Computed values

With AM05, we obtain for TiCu2BaS4 in #23 (under 1.5 GPa pressure) an average electron effective mass of 0.74 m₀.
With rSCAN, we obtain for CN in #58 (remark: doubtful: the k-points may have missed a band edge, or a crossing of bands) an average electron effective mass of 0.94 m₀.
Calculations on Cd3SnSeTe3 in #160 with LAK yield an average electron effective mass of 0.16 m₀.
Calculations on IrCsS2 in #194 with LDA yield an average electron effective mass of 0.37 m₀.